Simulation summary

At the harmonic transition-state theory on optB88-vdW//rev-vdW-DF2 level, the reaction Ru(acac)* → Ru* + acac* on Ru(10-11) (acac: acetylacetonate) (remark: the same calculation in rev-vdW-DF2 missed its lab check on barriers; close to its periodic image, so may depend on the cell's size; the barrier may be too low, as DFT didn't follow the whole path) shows a log10 of the forward rate constant in s⁻¹ (200 °C) of 5.3, a log10 of the forward rate constant in s⁻¹ (300 °C) of 6.5 and a log10 of the forward rate constant in s⁻¹ (400 °C) of 7.3. According to harmonic transition-state theory on r2SCAN+rVV10//rev-vdW-DF2, the elementary step H2* → 2H* on Rh(111) with an O precoverage of 11.9 × 10¹⁴ atoms/cm² (cell cross-section 1.01 nm^2) (remark: the same calculation in rev-vdW-DF2 missed its lab check on clean surfaces' barriers; the slab's lower magnetic state isn't used) has a log10 of the forward rate constant in s⁻¹ (200 °C) of 11.7, a log10 of the forward rate constant in s⁻¹ (300 °C) of 11.9, a log10 of the forward rate constant in s⁻¹ (400 °C) of 12.0, a log10 of the backward rate constant in s⁻¹ (300 °C, per site at unit coverages) of 10.8 and a log10 of the reaction probability per collision from the gas (300 °C, if the layer doesn't block it) of -0.5. At the harmonic transition-state theory on r2SCAN+rVV10//rev-vdW-DF2 level, the reaction MoCp(CO)2(NO)* → MoCp(CO)(NO)* + CO* on Mo(321) (remark: the same calculation in rev-vdW-DF2 missed its lab check on barriers; the barrier may be too low, as DFT didn't follow the whole path; it probably has a faster way to split) shows a log10 of the forward rate constant in s⁻¹ (200 °C) of 7.1, a log10 of the forward rate constant in s⁻¹ (300 °C) of 8.1, a log10 of the forward rate constant in s⁻¹ (400 °C) of 8.9, a log10 of the backward rate constant in s⁻¹ (300 °C, per site at unit coverages) of 4.7 and a log10 of the reaction probability per collision from the gas (300 °C) of 0.0. At the harmonic transition-state theory on r2SCAN+rVV10//rev-vdW-DF2 level, the elementary step cyclo[CCCH2CH2CCHCH2CH2]* → cyclo[CCCH2CH2CHCCH2CH]* + H* on the Ir(211) surface (remark: the same calculation in rev-vdW-DF2 missed its lab check on barriers) shows a log10 of the forward rate constant in s⁻¹ (200 °C) of 6.5, a log10 of the forward rate constant in s⁻¹ (300 °C) of 7.7, a log10 of the forward rate constant in s⁻¹ (400 °C) of 8.5 and a log10 of the backward rate constant in s⁻¹ (300 °C, per site at unit coverages) of 3.6. At the harmonic transition-state theory on rev-vdW-DF2 level, the reaction TiBr* + H* → Ti* + HBr* on Si-terminated C49-TiSi2(021) (axes a < c < b) (remark: this method missed its lab check on barriers; only an estimate, as no saddle converged) shows a log10 of the forward rate constant in s⁻¹ (200 °C, per site at unit coverages) of -12.6, a log10 of the forward rate constant in s⁻¹ (300 °C, per site at unit coverages) of -8.1, a log10 of the forward rate constant in s⁻¹ (400 °C, per site at unit coverages) of -4.9 and a log10 of the backward rate constant in s⁻¹ (300 °C, per site at unit coverages) of 11.9. At the harmonic transition-state theory on rev-vdW-DF2 level, the decomposition of surface-bound CH3NH to surface-bound CH3 and NH on silicon-terminated tetragonal MoSi2(112) (remark: this method missed its lab check on barriers) shows a log10 of the forward rate constant in s⁻¹ (200 °C) of -9.8, a log10 of the forward rate constant in s⁻¹ (300 °C) of -5.8, a log10 of the forward rate constant in s⁻¹ (400 °C) of -2.9 and a log10 of the backward rate constant in s⁻¹ (300 °C, per site at unit coverages) of -12.6. According to harmonic transition-state theory on RPBE//rev-vdW-DF2, the reaction Ti(CH3C(CH2)CH3)CpCl2* → TiCpCl2* + CH3C(CH2)CH3* on Al-terminated γ-TiAl(110) (remark: may include the slab's own magnetism; no saddle, as the path falls straight to the products) has a log10 of the forward rate constant in s⁻¹ (200 °C) of 11.4, a log10 of the forward rate constant in s⁻¹ (300 °C) of 11.7, a log10 of the forward rate constant in s⁻¹ (400 °C) of 12.0 and a log10 of the backward rate constant in s⁻¹ (300 °C, per site at unit coverages) of 1.3.